Calculated properties

formula	symmetry	theory	calculated E$_g$,dir − E$_g$ (GLLB-SC) [eV]
Al1 Te3 Y1	#36	GLLB-SC	0.00
Ga3 S6 Sc1	#146	GLLB-SC	0.18
Ag3 As2 Cs3	#166	GLLB-SC	0.12
Ba2 Cu2 O10 Pt1 Sr1 Y2	#12	GLLB-SC	0.12
Cd1 Cu1 Ga1 S3	#8	GLLB-SC	0.00
ZnAlSbTe	Pmn21	GLLB-SC	0.00
Al1 Sc1 Te3	#36	GLLB-SC	0.00
Ag2 Cl1 I3	#2	GLLB-SC	0.17